Computed values

| Crystal | Case | Theory | Remark | Result |
|---|---|---|---|---|
| clean (001)-oriented C54 TiSi2 surface | surface Ti atom (bonded to 8 Si, and to I and Hf of the adsorbate; level with the adsorbate-free surface's top heavy atom; one of 2 alike) beside intact adsorbed HfI4, adsorbate coverage of 0.64 per nm² | PBEsol ΔSCF on r2SCAN+rVV10 geometries | its lab check passed, but had no case like this; the thin slab distorts; the surface is metastable, as it has a lower form; its calibration, in a metal, may not carry over | EB(Ti 2p3/2) (EF = 0, calibrated to one experimental line) 453.86 eV |
| TiN(111), with a full layer of O in the places of the next N, and H on one O in three | surface Ti atom (bonded to 3 O, and to 2 F of the adsorbate; 1.0 Å above the adsorbate-free surface's top heavy atom) beside reacted SF6 (split into F4S (with no bond to the surface) and 2 × F (on Ti)), coverage 1.08 per nm² | PBEsol ΔSCF on r2SCAN+rVV10 geometries | its lab check passed, but had no case like this; an idealized termination; its calibration, in a metal, may not carry over; other products may be lower | EB(Ti 2p3/2) (EF = 0, calibrated to one experimental line) 456.32 eV |
| monoclinic HfO2(010) between TiN(001) electrodes | Ti atom (bonded to 1 H at 1.71 Å and 6 N at 2.11 to 2.17 Å; bonded to the added H; 2.1 Å into the electrode from the electrode's outer plane) at interstitial H (3.1 Å into the electrode from the electrode's outer plane) in a stack | r2SCAN ΔSCF | atoms' shifts narrowly missed their lab check; one small model of the interface; the stack has a lower, rebuilt form | EB(Ti 2p3/2) relative to EF, calibrated to one measured peak 454.87 eV; Ti 2p binding energy shift with respect to the average peak position within the electrode without the defect -0.23 eV |